Simulation summary

Calculations on chromium impurity atoms dissolved in Mo₃Al (Pm3̄n, no. 223) (rich limits set by the pure elements or spontaneous vacancies, ignoring other compounds) with r2SCAN (remark: this method missed its lab check; this route is in doubt) yield an equilibrium activation energy Q for diffusion via Mo vacancies in the Mo-rich limit, measured from its lowest-energy site of 6.51 eV and an Al-rich equilibrium activation enthalpy of diffusion via V_Mo, with its most stable site as the zero of energy of 6.17 eV.